DFT results

[harmonic transition-state theory on RPBE//rev-vdW-DF2] SiI2* → SiI* + I* on the Si-terminated C54-TiSi2(111) surface: log10 of the forward rate constant in s⁻¹ (200 °C) = 9.0, log10 of the forward rate constant in s⁻¹ (300 °C) = 9.6, log10 of the forward rate constant in s⁻¹ (400 °C) = 10.1, log10 of the backward rate constant in s⁻¹ (300 °C, per site at unit coverages) = 9.0, log10 of the reaction probability per collision from the gas (300 °C) = 0.0
[rev-vdW-DF2//r2SCAN+rVV10] fluorinated m-ZrO2(001), 7.5 bridging F nm⁻², after an uptake of 5.6 HF nm⁻², removal of one surface atom as H2O(g), surface unit cell of 1.07 nm² (remark: not checked against measurements; a rebuilt layer, which a real surface needn't reach; an upper bound): removal energy (at the easiest site found, with any ligands taken from the surface) = 0.99 eV
[HSE06+D3(BJ)] O vacancy in the near-interface region of amorphous HfO2 on a single MoS2 layer, d = 1.1 Å from interface 1 into a-HfO2, local coordination 2 × Hf (remark: one site in one model; one charge is only metastable; the defect moves or rebonds away from this site; not converged with the cell's size; a lower structure may be missing; this method missed its lab check; includes rebonding): mass-weighted displacement ΔQ between the charge states (+2/0) = 50.4 amu^½ Å
[HSE06-D3(BJ)//r2SCAN+rVV10] a-SiO2 with an OH site density of 4.1 sites/nm², reaction O-[C4H12NSi]* + Hf(MeCp)2Me2 → O-Hf(MeCp)2Me* + [C4H12NSi]Me (Hf(MeCp)2Me2 = dimethylbis(methylcyclopentadienyl)hafnium) at a full inhibitor layer of bis(dimethylamino)dimethylsilane (bound by SiMe2(NMe2)2 + H* → SiC4H12N* + C2H7N; 2.1 per nm²), less one molecule per cell,, 1.45 nm² surface unit cell (remark: not checked against measurements; a higher saddle may lie on the way; from a constrained structure, not a true saddle; one patch of a glass that a learned potential made; the reference layer relaxed to a lower form; the slab has a lower form; the true top may be higher): transition-state energy (relative to the separated reactants) = 1.89 eV, activation barrier (from the adsorbed state) = 2.91 eV